Computed values

Ti$_3$Mo$_2$Tc$_2$ (R$\bar{3}$m), (10$\bar{1}$0) slab; DFT-r2SCAN; surface energy 2.95 J/m2
Cu$_3$Ge$_2$Nb$_2$O$_{12}$ (C2/m), (100) slab; r²SCAN+U (remark: may be polar); surface energy 1.27 J/m2
Li4ZnTeO6 (Fdd2), (010) surface; DFT-r2SCAN; surface energy 1.05 J/m2
Ba$_4$Ga$_2$O$_7$ (P2$_1$/c), (001) slab; DFT-r2SCAN (remark: may be polar); surface energy 0.82 J/m2
WBO$_4$ (I4$_1$/amd), (112) slab; r²SCAN+U; surface energy 1.12 J/m2
YSc22MoSe24S24 (P1), (011) surface; DFT-r2SCAN; surface energy 0.23 J/m2
CaCeV$_2$O$_8$ (I$\bar{4}$m2), (310) slab; DFT-r2SCAN (remark: may be polar); surface energy 0.69 J/m2
Bi12AuTa3O28 (P1), (110) surface; DFT-r2SCAN (remark: may be polar); surface energy 0.58 J/m2
K$_2$BaAu$_4$ (R$\bar{3}$m), (0001) slab; DFT-r2SCAN; surface energy 0.07 J/m2
HfWC$_2$ (P6$_3$/mmc), (10$\bar{1}$3) slab; DFT-r2SCAN; surface energy 2.87 J/m2
Al$_3$V$_3$O$_8$ (R3m), (01$\bar{1}$2) slab; DFT-r2SCAN (remark: may be polar); surface energy 1.88 J/m2
LaAuI$_2$ (C2/m), (20$\bar{1}$) slab; r²SCAN+rVV10; surface energy 0.26 J/m2